Within r²SCAN+SOC, YCdCu (space group I4mm) (on the lattice of YAgCu) is found to have a calculated band gap of 0.0 eV. ordered In0.4Ga0.6N (space group I-4m2) was studied in DFT (PBEsol), where its elastic Debye temperature equals 487.5 K.